PBEsol run on SrIrCuZn [R3m] (remark: without LO-TO splitting) finished: highest zone-center phonon = 246 cm⁻¹
HSE06 run on MgMoCl6 [R-3] (remark: without LO-TO splitting) finished: highest zone-center phonon = 349 cm⁻¹